We ran PBEsol on a single In adatom at an A step (with a square microfacet) of Hf(0001) (remark: the same calculation in r2SCAN+rVV10 missed its lab check on barriers) and found that its hopping barrier on the upper terrace is 0.129 eV, its hopping barrier along the step's foot is 0.378 eV, its barrier for descending the step by a hop, from its upper edge is 0.796 eV, its Ehrlich-Schwoebel barrier by a hop (descent saddle less terrace saddle) is 0.753 eV, its barrier for descending the step by exchange, from its upper edge is 0.482 eV and its Ehrlich-Schwoebel barrier by exchange (descent saddle less terrace saddle) is 0.439 eV.
We ran r2SCAN+rVV10 on isolated Co(ads) at step B (triangular microfacet) of Pd(111) (remark: this method missed its lab check on barriers; the adatom is metastable, as it's lower once it enters or rearranges the surface; the slab's magnetism may be an artefact) and found that its hopping barrier on the upper terrace is 0.136 eV, its hopping barrier along the step's foot is 0.367 eV, its barrier for descending the step by a hop, from its upper edge is 0.681 eV, its Ehrlich-Schwoebel barrier by a hop (descent saddle less terrace saddle) is 0.595 eV, its barrier for descending the step by exchange, from its upper edge is 0.166 eV and its Ehrlich-Schwoebel barrier by exchange (descent saddle less terrace saddle) is 0.081 eV.
We ran r2SCAN+rVV10 on a single Sn adatom at a B step (with a triangular microfacet) of Au(111) (remark: this method missed its lab check on barriers) and found that its hopping barrier on the upper terrace is 0.086 eV, its hopping barrier along the step's foot is 0.323 eV, its barrier for descending the step by a hop, from its upper edge is 0.437 eV, its Ehrlich-Schwoebel barrier by a hop (descent saddle less terrace saddle) is 0.319 eV, its barrier for descending the step by exchange, from its upper edge is 0.080 eV and its Ehrlich-Schwoebel barrier by exchange (descent saddle less terrace saddle) is -0.038 eV.
When isolated Ni(ads) at step B (triangular microfacet) of Cu(111) is calculated with PBEsol (remark: the same calculation in r2SCAN+rVV10 missed its lab check on barriers), the hopping barrier on the upper terrace is 0.051 eV, the hopping barrier along the step's foot is 0.392 eV, the barrier for descending the step by a hop, from its upper edge is 0.771 eV, the Ehrlich-Schwoebel barrier by a hop (descent saddle less terrace saddle) is 0.718 eV, the barrier for descending the step by exchange, from its upper edge is 0.095 eV and the Ehrlich-Schwoebel barrier by exchange (descent saddle less terrace saddle) is 0.042 eV.
When a single Zr adatom at an A step (with a square microfacet) of Rh(111) is calculated with RPBE (remark: the same calculation in r2SCAN+rVV10 missed its lab check on barriers), the hopping barrier on the upper terrace is 0.269 eV, the hopping barrier along the step's foot is 0.375 eV, the barrier for descending the step by a hop, from its upper edge is 0.779 eV, the Ehrlich-Schwoebel barrier by a hop (descent saddle less terrace saddle) is 0.821 eV, the barrier for descending the step by exchange, from its upper edge is 0.313 eV and the Ehrlich-Schwoebel barrier by exchange (descent saddle less terrace saddle) is 0.354 eV.
We ran PBEsol on isolated In(ads) at step B (triangular microfacet) of Ir(111) (remark: the same calculation in r2SCAN+rVV10 missed its lab check on barriers) and found that its hopping barrier on the upper terrace is 0.077 eV, its hopping barrier along the step's foot is 0.326 eV, its barrier for descending the step by a hop, from its upper edge is 0.175 eV and its Ehrlich-Schwoebel barrier by a hop (descent saddle less terrace saddle) is 0.024 eV.
We ran RPBE on one adsorbed Al atom at a B-type step (triangular microfacet) of Al(111) with an alternating Al–Ta step edge (remark: the same calculation in r2SCAN+rVV10 missed its lab check on barriers; the added element's arrangement is assumed) and found that its hopping barrier on the upper terrace is 0.009 eV, its hopping barrier along the step's foot is 0.469 eV, its barrier for descending the step by a hop, from its upper edge is 0.185 eV, its Ehrlich-Schwoebel barrier by a hop (descent saddle less terrace saddle) is -0.094 eV, its barrier for descending the step by exchange, from its upper edge is 0.124 eV and its Ehrlich-Schwoebel barrier by exchange (descent saddle less terrace saddle) is -0.155 eV.